Crystal; System; Method; Remark; Result
reaction Ru(CH2CHCHCH2)(PhEt)* + O* → Ru(CH2CHCHCH2)* + cyclo[C(CH2CH3)(O)CHCHCHCHCH]* on Ru(0001); PhEt: ethylbenzene; rev-vdW-DF2; "the saddle is only one stage's, and another may be higher; a lower path, on which other bonds change too, may exist; the barrier may be far too high, as the path may not begin at the reactant's lowest pose; the path may not begin at the reactant's pose; DFT didn't follow the whole path"; "Ru-C distance in the transition state (breaking bond) 2.16 Å; C-O distance in the transition state (forming bond) 1.86 Å; magnitude of the transition state's imaginary frequency (rigid slab) 420 cm-1; net Bader charge on the adsorbate in the transition state -0.80 e; zero-point correction to the forward barrier 0.04 eV"
the reaction Ru(chd)(CO)3* → Ru(CO)3* + chd* on Al/Ru-terminated RuAl(110); chd: 1,3-cyclohexadiene; rev-vdW-DF2; "a lower path, on which other bonds change too, may exist; the barrier may be far too high, as the path may not begin at the reactant's lowest pose; DFT didn't follow the whole path"; "Ru-C distance in the transition state (breaking bond) 2.16 Å; magnitude of the transition state's imaginary frequency (rigid slab) 141 cm-1; net Bader charge on the adsorbate in the transition state -1.89 e; zero-point correction to the forward barrier -0.11 eV"